Calculated properties

InN (space group P6_3mc) doped with 4.5×10²⁰ cm⁻³ of Si replacing 1.39% of the In atoms, periodically repeated neutral dopants, lattice constants fixed at the undoped r2SCAN values, no SOC
functional: r2SCAN
remark: not checked against measurements
εF − εc for the undoped host with a jellium background at matched electron concentration: 1.255 eV

amorphous In-Zn-O with In:Zn = 1:3, In atom (bonded to 6 O; 3.59 Å from the defect) at interstitial H (charge -1; as H on metal; nearest metals Zn at 1.6 Å, In at 1.9 Å, Zn at 2.4 Å, Zn at 3.1 Å and Zn at 3.4 Å)
functional: r2SCAN
remark: such values missed their lab check, which had only other elements; a learned potential made the glass; usually not the lowest form at this charge
indium-115 quadrupolar coupling C_Q: 77 MHz
asymmetry parameter η of the electric field gradient tensor: 0.53

rock-salt SrO supercell with 4 of its 16 Sr atoms replaced by Ba, single SQS, zero stress, space group P1, pseudocubic axes with a ≤ b ≤ c
functional: r2SCAN+rVV10
remark: not checked against measurements; includes local shifts around the defects
mean polar displacement Δ_Sr along a: 0.000 Å
mean polar off-centring of strontium along the b axis: 0.001 Å
mean Sr polar displacement along the c axis: 0.000 Å
ionic polarization P_ion (nominal charges): 0.1 μC cm⁻²

zinc-blende AlAs (space group F-43m), Re on Al's site
functional: r2SCAN
QTAIM charge of the Re atom with the defect in the +2 charge state: 0.60 e
QTAIM charge of the Re atom with the defect in the +1 charge state: 0.53 e
QTAIM charge of the Re atom with the defect in the 0 charge state: 0.43 e
QTAIM charge of the Re atom with the defect in the -1 charge state: 0.32 e

Ta₄N₅ (space group I4/m), interstitial zinc
functional: r2SCAN
net Bader charge of zinc: 1.20 e
local magnetic moment on Zn: 0 μB
defect relaxation volume: 5.4 Å3
d_min(Zn-N): 2.14 Å

gaseous Co(CO)4, name: tetracarbonylcobalt
functional: G0W0@ωB97X-D3(BJ)//ωB97X-D3(BJ)
remark: not checked against measurements
ionization energy of occupied level 1, counted from the highest, degenerate levels grouped: 7.9 eV
ionization energy of occupied level 2, counted from the highest, degenerate levels grouped: 8.6 eV
ionization energy of occupied level 3, counted from the highest, degenerate levels grouped: 8.9 eV
ionization energy of occupied level 4, counted from the highest, degenerate levels grouped: 9.0 eV
ionization energy of occupied level 5, counted from the highest, degenerate levels grouped: 9.7 eV
ionization energy of occupied level 6, counted from the highest, degenerate levels grouped: 14.9 eV

antipolar orthorhombic (Pbca) HfO2 with Sc on 6.25% of the cation sites and W on 3.12% of the cation sites, stress-free, one quasi-random Hf29Sc2WO64 cell
functional: r2SCAN+rVV10
remark: not checked against measurements
shortest edge length of the pseudo-cubic unit cell: 4.982 Å
intermediate pseudocubic lattice parameter: 5.042 Å
max(apc, bpc, cpc): 5.212 Å

hydroxylated monoclinic HfO₂(-111) with terminal and bridging OH densities of 2.3 and 2.3 nm⁻² respectively, band of the Hf-O stretch of O bonded to three Hf and Si (one mode per cell) at the reacting site after the step O-H* + SiCl4 → O-SiCl3* + HCl, cell area 1.3 nm²
functional: PBEsol
remark: not checked against measurements; the product may have lower forms; less sure, as it couples to atoms that were held; rough, from few k-points
in-plane IR intensity per cell (x + y): 7.2 km/mol

Si₄₆N₃₂C₂₆H₂₈ model of a-SiCN:H at 21 at% H, reaction Si-H + H2 → Si-H + H2 of one molecule with one Si-H bond, at one 1.49 Å Si–H bond selected for a low transition-state energy, attacked Si coordinated by 1 H, 1 N and 2 C, leaving H by 1 Si
functional: r2SCAN+rVV10
remark: barely checked against measurements; the glass is a bond-switching model; other bonds change too; this glass's gap and easiest reactions may be those of defects; probably about 0.2 eV too low, to judge by coupled cluster on molecules
relative TS energy ΔETS (w.r.t. the gas-phase reactant and guest-free glass): 2.16 eV
energy barrier relative to the most stable pre-reaction complex at the bond: 2.30 eV

α-cristobalite SiO2(101) with 4.9 single silanols per nm², band of the wag of SiH2 bonded to Cl and O (one mode per cell) at the reacting site after the step O-SiMe3* + SiH2Cl2 → O-SiH2Cl* + SiMe3Cl (earlier: SiMe3(NMe2) binds at O-H and loses NMe2 as HNMe2), 1.6 nm² cell
functional: rev-vdW-DF2
remark: such values missed their lab check in r2SCAN+rVV10; the product may have lower forms
harmonic vibrational wavenumber ν̃: 862 cm^-1

InP, phosphorus on the indium site next to phosphorus on the indium site, charge -2, C1 symmetry, atom: one of the defect's two P, with 3 P as neighbours
functional: r2SCAN
remark: further local modes may be missing
single-atom spring constant k_max along the stiffest direction with all other atoms clamped: 16.7 eV/Å²
intermediate principal value of the onsite force-constant tensor Φii (all other atoms clamped): 14.9 eV/Å²
on-site force constant along the softest direction (all other atoms fixed): 7.34 eV/Å²

amorphous oxide with a metal composition of In:Ga:Zn = 5:1:6, In atom (with a share of the trapped electrons; neighbours O at 2.09, 2.25 and 2.32 Å; H at 2.21 Å; nearest metal In at 2.88 Å; 1.92 Å from the defect) at an O vacancy with one H 2.5 Å away (charge -1; as H on metal; the missing O was bonded to 3 In; the metals nearest to the vacant site are In at 1.9 Å, In at 2.2 Å, In at 2.4 Å, In at 2.5 Å and Ga at 3.6 Å)
functional: LAK ΔSCF on r2SCAN geometries
remark: not checked against measurements; a learned potential made the glass; it may ionize in a larger cell; metals trap two of the electrons, and in HSE06 such forms are almost never as stable as charge +1; includes a lasting rearrangement of the glass; without the cell's charged background, about 0.2 eV higher per unit of positive charge
In 3d chemical shift in binding energy, referenced to the average of all In sites in the defect-free film: -0.11 eV